Computed values

## zinc-blende SiGe, substitutional cobalt impurity at the silicon site, an ordered alloy, charge -1, spin 1, about Cs symmetry, nucleus: Si with 4 Ge at 2.39 to 2.41 Å, 3.96 Å from the atom with the most spin
HSE06 results
site spin magnetisation (Voronoi-cell integration): 0.003 electrons
PAW-sphere s spin population of the atom: 0.002 electrons
p-orbital spin population in the atom's PAW sphere: 0.002 electrons
d-orbital spin population in the atom's PAW sphere: -0.001 electrons

## wurtzite AlN, hydrogen–titanium defect pair (H_i–Ti_Al), charge -1, spin 1/2, about Cs symmetry, nucleus: Ti with 1 H at 1.73 Å and 4 N at 1.99 to 2.13 Å, part of the defect and with the most spin
DD-PBE0 on HSE06 geometries results
site spin magnetisation (Voronoi-cell integration): 0.837 electrons

## monoclinic HfO2 [P2_1/c], lithium–aluminum defect pair (Li_i–Al_Hf), charge +1, spin 1/2, about C1 symmetry, nucleus: Hf with 7 O at 2.06 to 2.21 Å, 3.19 Å from the atom with the most spin
r2SCAN on HSE06 geometries results
site spin magnetisation (Voronoi-cell integration): -0.005 electrons

## low quartz (SiO2), potassium–gallium defect pair (K_i–Ga_Si), charge +1, spin 1/2, about C1 symmetry, nucleus: Si with 4 O at 1.59 to 1.69 Å, 1.69 Å from the atom with the most spin
HSE06 results
remark: HSE06, which gave the structure, may spread the hole too far
site spin magnetisation (Voronoi-cell integration): -0.008 electrons
PAW-sphere s spin population of the atom: -0.003 electrons
p-orbital spin population in the atom's PAW sphere: -0.007 electrons
d-orbital spin population in the atom's PAW sphere: -0.001 electrons

## rutile SnO2 [P4_2/mnm], vacancy–tantalum defect pair (v_Sn–Ta_Sn), charge -2, spin 1/2, about C1 symmetry, nucleus: Sn with 6 O at 1.93 to 2.12 Å, 2.1 Å from the atom with the most spin
HSE06 results
site spin magnetisation (Voronoi-cell integration): -0.005 electrons
PAW-sphere s spin population of the atom: -0.004 electrons
p-orbital spin population in the atom's PAW sphere: -0.007 electrons
d-orbital spin population in the atom's PAW sphere: -0.001 electrons
N_f↑ − N_f↓ in the atom's PAW sphere: 0.002 electrons

## 4H-SiC, magnesium–fluorine defect pair (Mg_Si–F_C), 4H polytype, charge 0, spin 1/2, on the hexagonal site of C and the quasi-cubic site of Si, about C1 symmetry, nucleus: Si with 4 C at 1.87 to 1.89 Å, 2.92 Å from the atom with the most spin
r2SCAN on HSE06 geometries results
remark: this charge is never the stable one
site spin magnetisation (Voronoi-cell integration): 0.022 electrons

## hexagonal La2O3, substitutional scandium impurity at the lanthanum site, charge -1, spin 1/2, about Cs symmetry, nucleus: La with 7 O at 2.34 to 2.84 Å, with the most spin
PBEsol on HSE06 geometries results
remark: the cell is far too small for this state
site spin magnetisation (Voronoi-cell integration): 0.087 electrons

## tetragonal SrTiO3 [I4/mcm], Hg on Ti's site, charge -1, spin 1/2, about C1 symmetry, nucleus: Hg with 6 O at 2.09 to 2.26 Å, part of the defect and with the most spin
PBEsol on HSE06 geometries results
remark: this charge is never the stable one; some of the distortion may be the host's own
site spin magnetisation (Voronoi-cell integration): 0.243 electrons

## HfSiO4 [I41/amd], P on Si's site next to a vacancy of Hf, charge 0, spin 1/2, about C1 symmetry, nucleus: P with 4 O at 1.50 to 1.56 Å, part of the defect, 4.4 Å from the atom with the most spin
r2SCAN on HSE06 geometries results
remark: this charge is never the stable one
site spin magnetisation (Voronoi-cell integration): 0.000 electrons

## c-Si, hydrogen–sulfur defect pair (H_i–S_Si), charge 0, spin 1/2, about C3v symmetry, nucleus: Si with 4 Si at 2.35 to 2.36 Å, 5.88 Å from the atom with the most spin, mean of 3 alike
r2SCAN on HSE06 geometries results
remark: the cell is far too small for this state
site spin magnetisation (Voronoi-cell integration): 0.005 electrons

## monoclinic ZrO2 [P2_1/c], vacancy–strontium defect pair (v_O–Sr_Zr), charge -1, spin 1/2, on the O site with 3 Zr at a mean 2.09 Å, about C1 symmetry, nucleus: Zr with 6 O at 2.00 to 2.28 Å, 3.59 Å from the atom with the most spin
r2SCAN on HSE06 geometries results
site spin magnetisation (Voronoi-cell integration): 0.233 electrons

## cubic GaP, substitutional hafnium impurity at the gallium site, charge 0, spin 1/2, about D2 symmetry, nucleus: Hf with 4 P at 2.49 Å, part of the defect and with the most spin
PBEsol on HSE06 geometries results
site spin magnetisation (Voronoi-cell integration): 0.449 electrons

## cubic Y2O3, substitutional copper impurity at the yttrium site, charge 0, spin 1, on the Y site with 6 O at a mean 2.28 Å, about S6 symmetry, nucleus: Cu with 6 O at 2.13 Å, part of the defect and with the most spin
DD-PBE0 on HSE06 geometries results
site spin magnetisation (Voronoi-cell integration): 0.992 electrons

## rutile (TiO2), substitutional iridium impurity at the titanium site, charge +3, spin 1, about D2h symmetry, nucleus: Ir with 6 O at 1.88 to 1.89 Å, part of the defect and with the most spin
DD-PBE0 on HSE06 geometries results
remark: the ground state is unsure
site spin magnetisation (Voronoi-cell integration): 0.986 electrons

## C [Fd-3m], Al on C's site next to Be on C's site, charge +1, spin 1, about C3v symmetry, nucleus: C with 4 C at 1.53 to 1.55 Å, 2.42 Å from the atom with the most spin, mean of 3 alike
r2SCAN on HSE06 geometries results
site spin magnetisation (Voronoi-cell integration): 0.028 electrons

## HfZrO4 [Pc], W on Hf's site next to a vacancy of Hf, polar orthorhombic phase, Hf and Zr in alternate (001) planes, charge -3, spin 1/2, about C1 symmetry, nucleus: Zr with 7 O at 2.03 to 2.26 Å, 3.42 Å from the atom with the most spin
r2SCAN on HSE06 geometries results
site spin magnetisation (Voronoi-cell integration): 0.010 electrons